Calculated properties

[LAK on r²SCAN geometries] amorphous InGaZnO4 quenched at 3 K/ps, O atom (bonded to 2 In and 2 Zn; 3.67 Å from the defect) at an O vacancy holding one H (charge -1; as H on metal; the missing O was bonded to 3 In; nearest metals In at 1.6 Å, In at 2.1 Å, In at 2.2 Å, Ga at 2.9 Å and Ga at 3.5 Å) (remark: such values missed their lab check; a learned potential made the glass; metals trap two of the electrons, and in HSE06 such forms are almost never as stable as charge +1; the sign means little, as η is near 1): ¹⁷O quadrupolar coupling constant C_Q = -1.67 MHz
[transition-state theory on r²SCAN+rVV10] non-crystalline Si3N4 with 4.3 surface NH2 and 4.3 surface NH per square nanometer, MoO2Cl2 adsorbed on a full inhibitor layer of butyltrihydroxysilane (bound by Si(nBu)(OH)3 + NH2* → SiC4H11O3* + NH3; 3.4 per nm²), less one molecule per cell,, 1.16 nm² slab cell, gas phase at 10 Pa (remark: not checked against measurements; one patch of a glass that a learned potential made; the reference layer relaxed to a lower form; the slab has a lower form; with estimated vibrations): lg θeq for molecular adsorption at 400 °C, with no reactions considered = -4.5
[optB88-vdW//rev-vdW-DF2] MoCl4(ads) → MoCl3(ads) + Cl(ads) on Mo(110) at a Cl precoverage of 8.0 nm⁻², 1.12 nm² surface supercell (remark: the same calculation in rev-vdW-DF2 missed its lab check on clean surfaces' barriers; the barrier may be far too high, as the path may not begin at the reactant's lowest pose; any barrier to entering the layer is left out): ETS relative to the gas-phase reactant = -0.01 eV
[r2SCAN] W at the coincidence interface of Ru(0001) with N-terminated wurtzite AlN(000-1), one solute atom per 0.76 nm², matched at 4:3 surface cells, rotated by 30°, AlN strained by 0.5% and 0.5% (remark: this method missed its lab check; an idealized interface, with no sites tried inside the AlN; includes a transfer of charge that parted faces wouldn't have): Rice-Wang strengthening energy per solute atom (positive = strengthening, negative = embrittling), solute remaining on the AlN surface = -0.87 eV, change in interfacial work of separation ΔW_sep per area, solute on the AlN side after fracture = -0.18 J/m²
[transition-state theory on rev-vdW-DF2//r²SCAN+rVV10] amorphous SiO2 with 4.1 OH per nm², reaction AcOH → OAc* + H* (by O-H scission, opening one of the surface's Si-O bonds; AcOH = acetic acid), 1.45 nm² cell, gas at 10 Pa (remark: this method missed its lab check on sticking probabilities; a lower path may exist; one patch of a glass that a learned potential made; the slab has a lower form; with estimated vibrations): lg(k/s⁻¹) for the reaction starting from the adsorbed state, 250 °C = -1.5
[PBEsol + non-self-consistent spin-orbit coupling] cubic Pt in Fm-3m, unsupported (111) film with a thickness of 1.13 nm, made, [1-21] transport, 5 ML slab, 300 K (remark: not checked against measurements): width-normalised ballistic conductance for a chemical potential shift of -0.2 eV = 22.8 G₀/nm, width-normalised ballistic conductance for a chemical potential shift of -0.1 eV = 24.8 G₀/nm, width-normalised ballistic conductance for a chemical potential shift of +0.1 eV = 19.4 G₀/nm, width-normalised ballistic conductance for a chemical potential shift of +0.2 eV = 17.8 G₀/nm
[harmonic transition-state theory on optB88-vdW//rev-vdW-DF2] CHC(C)O(a) → CCO(a) + CH(a) on the copper (111) surface (remark: the same calculation in rev-vdW-DF2 missed its lab check on barriers; a lower path, on which other bonds change too, may exist): log10 of the forward rate constant in s⁻¹ at 200 °C = 7.4, log10 of the forward rate constant in s⁻¹ at 300 °C = 8.5, log10 of the forward rate constant in s⁻¹ at 400 °C = 9.3, base-10 logarithm of the per-site reverse rate constant in s⁻¹ at 300 °C and unit coverages = 0.6
[ωB97M-V/SMD//B3LYP-D4 with 12 explicit outer waters plus a DLPNO-CCSD(T) correction found without them] reaction [WO4]²⁻ + C6H6O2 ⇌ [WO3(C6H4O2)(H2O)]²⁻ in aqueous solution, ligand, in any protonation state: catecholate (remark: not checked against measurements, and ωB97M-V/SMD's mean absolute error on binding constants is 1.8 log units): log Keq at 25 °C = 5.2
[r2SCAN] hexagonal GaN, tin atom occupying a gallium lattice site neighboring an interstitial fluorine atom, charge 0, atom: Sn with 1 F at 2.04 Å and 4 N at 2.06 to 2.10 Å, part of the defect: ground-state partial charge on tin from Bader analysis = 2.11 e
[PBE0-D3(BJ)//ωB97X-D3(BJ)] dissociative attachment of a free electron to an isolated WS molecule producing W and S⁻ (remark: not checked against measurements; includes a large, rough spin-orbit shift; a ground state's spin is unsure): thermochemical reaction threshold ΔE(0 K) = 2.66 eV
[r²SCAN+rVV10] free-standing (101) slab of tetragonal (P42/nmc) HfO2 with 6 cation layers, orientation given for a 3.6 × 3.6 × 5.2 Å bulk cell, 1×2 slab cell, adsorbate-free (remark: not checked against measurements; it may have no barrier to the lower form; only metastable): cation-plane spacing d(1–2), numbered from the outermost plane, mean of top and bottom = 2.890 angstrom, cation-plane spacing d(2–3), numbered from the outermost plane, mean of top and bottom = 2.929 angstrom, cation-plane spacing d(3–4), numbered from the outermost plane, mean of top and bottom = 2.926 angstrom
[r²SCAN+rVV10] amorphous Al2O3 with 7.2 OH per 100 Å² of surface, reaction O-H* + MoOCl4 → O-MoOCl3* + HCl at a full inhibitor layer of acetic acid (bound by AcOH + OH* → C2H3O2* + H2O; 5.4 per nm²), 1.11 nm² surface unit cell (remark: one patch of a glass that a learned potential made; the reference layer relaxed to a lower form; the slab has a lower form): QTAIM charge of the reacting O atom at the transition state = -1.27 e, QTAIM charge of the reacting H atom at the transition state = 0.51 e, QTAIM charge of the reacting Mo atom at the transition state = 2.52 e, QTAIM charge of the reacting Cl atom at the transition state = -0.59 e
[transition-state theory with Eckart tunneling on r²SCAN-D4//ωB97X-D3(BJ)] the gas-phase silylation Ru(CH3)Cp(CO)2 + Si2H6 → Ru(SiH3)Cp(CO)2 + SiH3CH3 (remark: not checked against measurements; part of the path wasn't followed, so the barrier may be higher): log₁₀ of the second-order rate constant (cm³ molecule⁻¹ s⁻¹) in the infinite-pressure limit at 100 °C = -35.0, log₁₀ of the second-order rate constant (cm³ molecule⁻¹ s⁻¹) in the infinite-pressure limit at 200 °C = -30.9, log₁₀ of the second-order rate constant (cm³ molecule⁻¹ s⁻¹) in the infinite-pressure limit at 300 °C = -28.1, log₁₀ of the second-order rate constant (cm³ molecule⁻¹ s⁻¹) in the infinite-pressure limit at 400 °C = -26.2
[r²SCAN+rVV10] monoclinic (P21/c) ZrO2 with Y on 12.5% and Ti on 6.25% of cation sites and compensating vacancies on 3.12% of O sites, stress-free, Zr26Y4Ti2O62 SQS supercell, one configuration: Bader charge of Y (average) = 2.24 e, Bader charge of Zr (average) = 2.67 e, Bader charge of Ti (average) = 2.32 e, Bader charge of O (average) = -1.34 e
[r²SCAN + Boltzmann transport with electron-phonon scattering] CGaTi2 MAX phase (remark: this method missed its lab check): ρph along the a axis at 295 K = 10.6 μΩ cm, ρc(295 K), phonon-limited = 52.6 μΩ cm, electron-phonon resistivity ρe-ph at 295 K (inverse of the orientationally averaged conductivity) = 14.4 μΩ cm, electron mean free path λ at 295 K, from the ρλ product and the phonon-limited resistivity = 11.2 nm
[r2SCAN] F_i defect in amorphous In-Ga-Zn oxide, cation ratio In:Ga:Zn = 1:1:4, EF − E_CBM = 0, Δμ = 0 with respect to ½F2 (remark: a learned potential made the glass; not checked against measurements): standard deviation of the site-dependent formation energy for the charge state q = -1 = 0.18 eV
[r²SCAN-D4//ωB97X-D3(BJ)] gaseous Ru(O2CH)2, name: bis(formato)ruthenium (remark: not checked against measurements): vertical ionisation energy (VIE) = 8.54 eV, adiabatic ionization energy (AIE) = 8.39 eV, vertical electron affinity (VEA) = 1.25 eV
[rev-vdW-DF2//r²SCAN+rVV10] otherwise H-covered 4H-SiC(000-1) with bilayer steps, reaction SiCl4(g) → SiCl3* + Cl* (dissociative adsorption) at two neighbouring atoms of a step's edge (bare Si and bare Si), 2.62 nm² cell (remark: not checked against measurements; a structure isn't fully relaxed; its electronic state is in doubt): adsorption energy before reaction (negative if bound) = -0.41 eV, reaction energy from separated reactants to product = -3.09 eV
[r²SCAN on r²SCAN+rVV10 geometries] a-C:H (36 at.% H, C96H54), one CO2 molecule, at one supercell's bottleneck, with a closest O–H contact of 1.90 Å and its centre 1.79 Å from the nearest atom of the empty host (remark: not checked against measurements; the glass is a bond-switching model; for the intact gas, which may also react with the glass): percolation barrier for permeation through the glass, measured from the free gas = 1.51 eV, Ea for diffusion (highest transition state on the easiest route through the glass vs. the most stable site) = 1.66 eV
[rev-vdW-DF2] SiCH2CHCH2(ads) on IrSi(011) (b < a < c setting) with outermost Si layer (remark: this method missed its lab check): formation energy relative to CH4(g), SiH4(g) and H2(g) = 1.13 eV
[HSE06 on r²SCAN geometries] amorphous In-Zn oxide (In:Zn = 1:1), O atom (bonded to 3 In and 1 Zn; 3.03 Å from the defect) at interstitial H (charge -1; as a hydroxyl; nearest metals In at 2.3 Å, In at 2.7 Å, Zn at 2.8 Å, In at 2.8 Å and Zn at 3.0 Å) (remark: such values missed their lab check; a learned potential made the glass; it may ionize in a larger cell; metals trap two of the electrons, and in HSE06 such forms are almost never as stable as charge +1; includes a lasting rearrangement of the glass): ¹⁷O quadrupolar coupling constant C_Q = -2.05 MHz
[HSE06] m-O2Zr, tantalum atom occupying a zirconium lattice site (remark: spin-orbit coupling matters here, and is left out; less sure for a partly filled d or f shell; a lower state may be missing; the host's gap may be too narrow; this method missed its lab check): (+/0) level relative to the valence band maximum = 4.63 eV, (+/0) level's depth below the conduction band minimum = 0.63 eV, (0/−) level relative to the valence band maximum = 5.02 eV, (0/−) level's depth below the conduction band minimum = 0.25 eV
[PBE0-D3(BJ)//ωB97X-D3(BJ)] the gas-phase dissociative ionization e⁻ + ZnCl(NMe2) → ZnCl⁺ + NMe2 + 2 e⁻ (remark: not checked against measurements): thermochemical reaction threshold ΔE(0 K) = 11.64 eV
[HSE06] diamond cubic Si, interstitial scandium atom, charge +2, spin 1/2, about C3v symmetry, nucleus: Sc with 10 Si at 2.49 to 2.83 Å, part of the defect and with the most spin (remark: not checked against measurements): e²qQ/h of ⁴⁵Sc = 8.18 MHz, η = 0.00
[RPBE on rescaled r²SCAN geometries] Al in Fm-3m (remark: not checked against measurements): area-normalised bulk conductance in the ballistic limit ([001] direction, 300 K) = 1.53 ×10¹⁵ S/m²
[r²SCAN + Boltzmann transport with a constant mean free path] hexagonal Au4In6Rb in P-6m2, r2SCAN-relaxed structure (remark: this method missed its lab check): ordinary Hall coefficient for B ∥ a and ωcτ ≪ 1 at 295 K (RH < 0 for electrons) = 2.00 ×10⁻¹⁰ m³/C, ordinary weak-field Hall coefficient at 295 K with the field along the c axis (negative for electron-like carriers) = 7.76 ×10⁻¹⁰ m³/C, orientationally averaged weak-field ordinary Hall coefficient at 295 K = 3.92 ×10⁻¹⁰ m³/C
[PBEsol] tetragonal Cu2Ge2Sr in I4/mmm, r2SCAN-relaxed structure: areal ballistic conductance for transport normal to the (001) plane = 0.664 ×10¹⁵ S/m², areal ballistic conductance for transport normal to the (100) plane = 0.532 ×10¹⁵ S/m², areal ballistic conductance for transport normal to the (110) plane = 0.528 ×10¹⁵ S/m², areal ballistic conductance for transport normal to the (101) plane = 0.557 ×10¹⁵ S/m², areal ballistic conductance for transport normal to the (111) plane = 0.541 ×10¹⁵ S/m²
[B2GP-PLYP-D3(BJ)//ωB97X-D3(BJ)] the gas-phase dissociative electron attachment e⁻ + TeO2F → TeOF⁻ + O (remark: not checked against measurements): thermochemical reaction threshold ΔE(0 K) = 0.44 eV
[rev-vdW-DF2//r²SCAN+rVV10] H-terminated Si0.5Ge0.5(100)-(2×1) surface with one H per dimer atom, etch step (*Ge)2(*SiH)GeH + H2O2(g) → (*Ge)(*SiH)GeH(OH) + *Ge(OH) (H2O2 breaking the Ge-Ge back bond), surface unit cell of 1.22 nm² (remark: r2SCAN+rVV10 missed its lab check on barriers; a higher saddle may lie on the way; a lower path may exist; a structure isn't fully relaxed; one random arrangement of the alloy; other bonds change too; the etchant has already bound at the start; the saddle covers only part of the step; the saddle may be that of another motion): reverse reaction barrier with an intermediate as the initial state = 4.96 eV
[rev-vdW-DF2] H2O2 on clean TiN(100), undissociated, 0.86 molecules/nm² (remark: at best metastable, as a reacted form is lower in r2SCAN+rVV10): shortest O-Ti bond length between adsorbate and surface = 2.27 angstrom
[r2SCAN] hexagonal Ru in P6_3/mmc, under hydrostatic tension: hydrostatic tensile stress at a mean linear strain of 0.8% = 7.62 GPa, hydrostatic tensile stress at a mean linear strain of 2% = 17.4 GPa, hydrostatic tensile stress at a mean linear strain of 4% = 29.8 GPa, hydrostatic tensile stress at a mean linear strain of 6% = 38.4 GPa, hydrostatic tensile stress at a mean linear strain of 8% = 44.1 GPa
[LAK + Landauer transport] fcc Cu(111) / Al3-terminated C15 Al2Ca(111) junction, stack order bottom → top, 19:4 coincidence-lattice match, strained by at most 1.2%, twist angle 23° between consecutive crystals' close-packed rows (remark: the same calculation in r2SCAN missed its lab check on sharp joins of pure metals; an idealized interface; a layer is distorted or partly rebuilt): RA product = 1.00 fΩ m², average probability that an electron coming from the lower Cu is reflected = 60.1 %, mean interface reflection probability for electrons from the upper Al2Ca = 28.6 %, Landauer conductance per unit cross-sectional area = 0.4437 ×10¹⁵ S/m²